| Formula | Case | Functional | Remark | Result |
|---|---|---|---|---|
| aqueous equilibrium [Ce(H2O)8]³⁺ + C4H4O4²⁻ ⇌ [Ce(C4H4O4)(H2O)8]⁺ | ligand, in any protonation state: succinate | ωB97M-V/SMD//B3LYP-D4 with 12 explicit outer waters | this method missed its lab check; the method's mean absolute error on like measurements is 2.5 log units | log10 K_assoc at T = 25 °C 5.8; standard reaction free energy ΔG° at 25 °C -32.8 kJ mol⁻¹ |
| SiO2(101) (α-cristobalite, 4.9 single silanols/nm²) | reaction O-H* + Ti(OEt)4 → O-Ti(OEt)3* + EtOH (first ligand exchange), slab area 1.63 nm² per cell | r²SCAN+rVV10 | - | Ti–O interatomic distance for the new bond in the product structure 1.83 Å |